## rhombohedral disilver selenide (Ag₂Se) (R3̄)
DFT (r2SCAN) results
theoretical density: 7.31 g/cc
decomposition energy (negative if stable): 15 meV/atom
cohesive energy per atom: 2.87 eV atom⁻¹
experiment: Ag2Se (P212121): density 8 g/cm³, cohesive energy 2.91 eV per atom (heats of formation)

## TlPo2O6 (Immm)
DFT (r2SCAN) results
theoretical density: 10.10 g/cc
decomposition energy (negative if stable): 159 meV/atom
cohesive energy per atom: 3.39 eV atom⁻¹
electronic density of states at the Fermi level N(EF): 0.55 per eV per atom

## monoclinic USc₂P (P2₁/c)
DFT (r2SCAN) results
theoretical density: 6.81 g/cc
decomposition energy (negative if stable): 253 meV/atom
cohesive energy per atom: 4.86 eV atom⁻¹
electronic density of states at the Fermi level N(EF): 0.85 per eV per atom

## orthorhombic TlLaMg₂O₅ (Cmcm)
DFT (r2SCAN) results
theoretical density: 6.94 g/cc
cohesive energy per atom: 5.09 eV atom⁻¹

## hexagonal titanium diberyllide (TiBe₂) (P6/mmm)
DFT (PBE) results
theoretical density: 3.20 g/cc
decomposition energy (negative if stable): 45 meV/atom
cohesive energy per atom: 4.40 eV atom⁻¹
electronic density of states at the Fermi level N(EF): 0.66 per eV per atom
experiment: TiBe2 (Fd-3m): density 3.21 g/cm³ (powder, pycnometry)

## Li2AgTaTe4 (I222)
r²SCAN+rVV10 results
theoretical density: 5.70 g/cc
cohesive energy per atom: 3.66 eV atom⁻¹

## hexagonal CePtSi (P6̄m2)
DFT (r2SCAN) results
theoretical density: 9.50 g/cc
decomposition energy (negative if stable): 33 meV/atom
cohesive energy per atom: 5.94 eV atom⁻¹
electronic density of states at the Fermi level N(EF): 1.68 per eV per atom

## Cs2BiGaBr6 (Fm-3m)
DFT (r2SCAN) results
theoretical density: 4.41 g/cc
decomposition energy (negative if stable): 71 meV/atom
cohesive energy per atom: 2.77 eV atom⁻¹

## tetragonal Cs₃Rb₂Ca₂Cl₉ (I4/mmm)
r²SCAN+rVV10 results
theoretical density: 2.86 g/cc
decomposition energy (negative if stable): 36 meV/atom
cohesive energy per atom: 3.77 eV atom⁻¹

## tetragonal thallium metaperiodate (TlIO₄) (I4₁/a)
DFT (r2SCAN) results
theoretical density: 5.93 g/cc
decomposition energy (negative if stable): 140 meV/atom
cohesive energy per atom: 2.81 eV atom⁻¹

## orthorhombic CsTmZnTe₃ (Cmcm)
DFT (r2SCAN) results
theoretical density: 5.73 g/cc
decomposition energy (negative if stable): -26 meV/atom
experiment: density 5.955 g/cm³ (orthorhombic, 153 K, calculated from X-ray cell)

## YTeI (C2/m)
r²SCAN+D4 results
theoretical density: 4.93 g/cc